Calculated properties

* In3Lu (Pm-3m): DFT-LDA (remark: doubtful) mean Fermi speed 7.187 10⁵ m/s
* hexagonal close-packed La, +3% biaxial strain parallel to (0001): revPBE+SOC mean Fermi speed 3.633 10⁵ m/s
* Mo2Ni (Fm-3m): WC (remark: doubtful) mean Fermi speed 3.528 10⁵ m/s
* CoSe (P6_3/mmc), uniaxially strained by -2.4% along [0001]: DFT (PBEsol) (remark: doubtful) mean Fermi speed 3.372 10⁵ m/s
* SrGaSi2 (P4/mmm), at 0.5 GPa: PBE+SOC (remark: doubtful) mean Fermi speed 6.347 10⁵ m/s
* In3La (Pm-3m): DFT (PBE) (remark: doubtful) mean Fermi speed 5.716 10⁵ m/s
* simple cubic Sb: DFT (PBE) mean Fermi speed 15.55 10⁵ m/s
* NbN (Fm-3m): DFT (PBEsol) (remark: doubtful) mean Fermi speed 8.211 10⁵ m/s
* L12 Au3Fe: DFT (PBEsol) (remark: not the ground state; doubtful) mean Fermi speed 2.010 10⁵ m/s
* FePt3 (Pm-3m), in the Ni3Fe lattice: SCAN (remark: doubtful) mean Fermi speed 4.385 10⁵ m/s, spin polarisation of the electronic states near the Fermi level -35.64 %
* Ag2InSn (Cmmm), +2% biaxial strain in the (010) plane, other dimensions held: DFT (PBE) mean Fermi speed 10.56 10⁵ m/s, strain energy 2.945 meV per atom, mean in-plane normal stress in the tension-positive convention 2.478 GPa
* 4H-Au: DFT-LDA (remark: doubtful) mean Fermi speed 15.89 10⁵ m/s
* CdSnS2 (P4/mmm): DFT-LDA (remark: doubtful) mean Fermi speed 6.777 10⁵ m/s
* AlAg (R-3m): WC (remark: doubtful) mean Fermi speed 9.191 10⁵ m/s
* Ag (Fm-3m): DFT (PBE) mean Fermi speed 13.88 10⁵ m/s, Hill-averaged shear modulus G_H 27.57 GPa, Young's modulus E in the Hill approximation 75.19 GPa, c11 111.6 GPa, c12 81.95 GPa, c44 41.72 GPa; vs lab value: shear modulus = 30 GPa (fcc), Young's modulus = 82.7 GPa (293 K, isotropic aggregate), C11 = 124 GPa (A1, single crystal, 298 K, adiabatic), C12 = 97.3 GPa, C44 = 46.1 GPa (fcc, 298 K)
* ZrN (P63/mmc): vdW-DF-C09 (remark: doubtful) mean Fermi speed 4.754 10⁵ m/s
* GaInNSb (R3m), +2.4% biaxial strain parallel to (0001): r2SCAN+D3(BJ) (remark: doubtful) mean Fermi speed 4.875 10⁵ m/s
* SnTl2Ca (P4/mmm): DFT (PBEsol) (remark: doubtful) mean Fermi speed 6.993 10⁵ m/s
* PdTeSe (P3m1), -1.5% biaxial strain parallel to (0001): PBE+D3(BJ) (remark: doubtful) mean Fermi speed 5.997 10⁵ m/s
* CsCl-type AgLi: PW91 (remark: doubtful) mean Fermi speed 9.116 10⁵ m/s
* Nb2CN (P3m1), uniaxially strained by -1% along [1-100]: DFT (PBE) (remark: doubtful) mean Fermi speed 3.261 10⁵ m/s
* NiPtCoMn (Pmmm): DFT (PBEsol) mean Fermi speed 2.549 10⁵ m/s, largest single-site spin moment (m_max) 2.783 Bohr magnetons
* BiNaTe2 (P4/mmm): DFT (PBEsol) mean Fermi speed 3.499 10⁵ m/s
* MoWN2 (P3m1): WC (remark: doubtful) mean Fermi speed 3.242 10⁵ m/s